Calculated properties

Q: What does ωB97M-V//ωB97X-D3(BJ) give for the gas-phase dissociative ionization e⁻ + CoF(CO) → CoF + CO⁺ + 2 e⁻ (remark: not checked against measurements; a ground state's spin is unsure; spin-contaminated)?
A: The thermodynamic threshold (T = 0 K) is 15.87 eV.

Task: estimate the r²SCAN-D4//ωB97X-D3(BJ) result for the gas-phase dissociative ionization e⁻ + VO(OMe)3 → V(OMe)3⁺ + O + 2 e⁻ (remark: not checked against measurements).
Answer: thermodynamic threshold (T = 0 K) 13.00 eV

Task: estimate the B2GP-PLYP-D3(BJ)//ωB97X-D3(BJ) result for the gas-phase dissociative electron attachment e⁻ + GeClBr3 → GeClBr2⁻ + Br (remark: not checked against measurements).
Answer: thermodynamic threshold (T = 0 K) -0.69 eV

Q: What does r²SCAN-D4//ωB97X-D3(BJ) give for the process MoOS(g) + e⁻ → MoO(g) + S⁺(g) + 2e⁻ (remark: not checked against measurements)?
A: The thermodynamic threshold (T = 0 K) is 15.29 eV.

Task: estimate the B2GP-PLYP-D3(BJ)//ωB97X-D3(BJ) result for the process MoCl2(OH)(g) + e⁻ → MoCl(OH)(g) + Cl⁺(g) + 2e⁻ (remark: not checked against measurements).
Answer: thermodynamic threshold (T = 0 K) 17.07 eV

Task: estimate the ωB97M-V//ωB97X-D3(BJ) result for the gas-phase dissociative electron attachment e⁻ + WF5(NHtBu) → WF5⁻ + NHtBu (remark: not checked against measurements).
Answer: thermodynamic threshold (T = 0 K) 0.80 eV

Task: estimate the r²SCAN-D4//ωB97X-D3(BJ) result for gas-phase NH3⁺ formation via e⁻ + GeCl4(NH3) → GeCl4 + NH3⁺ + 2e⁻ (remark: not checked against measurements).
Answer: thermodynamic threshold (T = 0 K) 10.10 eV

Q: What does B2GP-PLYP-D3(BJ)//ωB97X-D3(BJ) give for the dissociation of an isolated AlHFCl molecule into AlFCl and H⁻ upon capture of a free electron (remark: not checked against measurements)?
A: The thermodynamic threshold (T = 0 K) is 3.01 eV.

Q: What does B2GP-PLYP-D3(BJ)//ωB97X-D3(BJ) give for the polar dissociation of an isolated Te(SiH3)Cl molecule to Te(SiH3)⁺ and Cl⁻ by electron impact (remark: not checked against measurements)?
A: The thermodynamic threshold (T = 0 K) is 7.40 eV.

Task: estimate the CCSD(T)//ωB97X-D3(BJ) result for the gas-phase dissociative electron attachment e⁻ + EtSH → C2H5⁻ + SH (parent molecule: ethanethiol) (remark: not checked against measurements).
Answer: thermodynamic threshold (T = 0 K) 3.32 eV

Q: What does PBE0-D3(BJ)//ωB97X-D3(BJ) give for the gas-phase ion-pair formation e⁻ + GeF4(OMe2) → GeF3(OMe2)⁺ + F⁻ + e⁻ (remark: not checked against measurements)?
A: The thermodynamic threshold (T = 0 K) is 8.88 eV.

Q: What does ωB97M-V//ωB97X-D3(BJ) give for the gas-phase dissociative ionization e⁻ + C3H8 → nPr⁺ (rearranged) + H + 2 e⁻ (parent molecule: propane)?
A: The thermodynamic threshold (T = 0 K) is 11.37 eV.

Q: What does CCSD(T)//ωB97X-D3(BJ) give for the gas-phase ion-pair formation e⁻ + SiHFClI → SiHFCl⁺ + I⁻ + e⁻ (remark: not checked against measurements)?
A: The thermodynamic threshold (T = 0 K) is 8.29 eV.

Q: What does CCSD(T)//ωB97X-D3(BJ) give for the gas-phase electron-impact dissociative ionization e + AlCl3(PH3) → AlCl3⁺ + PH3 + 2e (remark: not checked against measurements)?
A: The thermodynamic threshold (T = 0 K) is 12.30 eV.

Q: What does PBE0-D3(BJ)//ωB97X-D3(BJ) give for the gas-phase dissociative ionization e⁻ + RhCp(OH2) → Rh(OH2) + Cp⁺ + 2 e⁻ (remark: not checked against measurements; a ground state's spin is unsure)?
A: The thermodynamic threshold (T = 0 K) is 11.65 eV.

Task: estimate the PBE0-D3(BJ)//ωB97X-D3(BJ) result for the dissociation of an isolated SiH2Br molecule into SiH2 and Br⁻ upon capture of a free electron (remark: not checked against measurements).
Answer: thermodynamic threshold (T = 0 K) -0.03 eV

Task: estimate the ωB97M-V//ωB97X-D3(BJ) result for the gas-phase dissociative ionization e⁻ + SOCl2 → SCl2⁺ + O + 2 e⁻ (remark: not checked against measurements).
Answer: thermodynamic threshold (T = 0 K) 13.74 eV

Task: estimate the r²SCAN-D4//ωB97X-D3(BJ) result for the gas-phase dissociative ionization e⁻ + ZnMe(vinyl) → ZnMe⁺ + C2H3 + 2 e⁻ (remark: not checked against measurements).
Answer: thermodynamic threshold (T = 0 K) 10.69 eV

Q: What does PBE0-D3(BJ)//ωB97X-D3(BJ) give for the dissociation of an isolated FeI3 molecule into FeI2 and I⁻ upon capture of a free electron (remark: not checked against measurements)?
A: The thermodynamic threshold (T = 0 K) is -1.61 eV.

Q: What does CCSD(T)//ωB97X-D3(BJ) give for the polar dissociation of an isolated ReO2H molecule to ReO2⁺ and H⁻ by electron impact (remark: not checked against measurements; a ground state's spin is unsure)?
A: The thermodynamic threshold (T = 0 K) is 11.72 eV.

Task: estimate the B2GP-PLYP-D3(BJ)//ωB97X-D3(BJ) result for the gas-phase dissociative ionization e⁻ + Si(CH2Ph)(OMe)3 → Si(CH2Ph)(OMe)2 + OCH3⁺ (rearranged) + 2 e⁻ (remark: not checked against measurements).
Answer: thermodynamic threshold (T = 0 K) 12.40 eV

Task: estimate the ωB97M-V//ωB97X-D3(BJ) result for the gas-phase dissociative electron attachment e⁻ + PH2(tBu) → PH(tBu) + H⁻ (remark: not checked against measurements).
Answer: thermodynamic threshold (T = 0 K) 2.72 eV

Q: What does ωB97M-V//ωB97X-D3(BJ) give for the gas-phase dissociative ionization e⁻ + W(NtBu)(NMe2) → W(NtBu)⁺ + NMe2 + 2 e⁻ (remark: not checked against measurements; a ground state's spin is unsure)?
A: The thermodynamic threshold (T = 0 K) is 10.08 eV.

Task: estimate the CCSD(T)//ωB97X-D3(BJ) result for the gas-phase ion-pair formation e⁻ + RhOF → RhO⁺ + F⁻ + e⁻ (remark: not checked against measurements; some of this molecule's thresholds have a large triples correction).
Answer: thermodynamic threshold (T = 0 K) 9.43 eV